Computed values

Ga₄BP₄Sb [R3m, no. 160], pressurized to 12 GPa; HSE06; computed VBM–CBM gap: 0.00 eV
Ag₂PbGeCl₆ [R3, no. 146]; LDA (remark: doubtful: it includes the strain energy of another functional's geometry); formation energy per atom: -0.83 eV/atom